Computed values

PET-OMat-S (machine-learned potential) gives In₂GaP₃ (No. 44) a lowest optical-branch frequency at the BZ center (negative for an imaginary mode) of 66.10 cm⁻¹.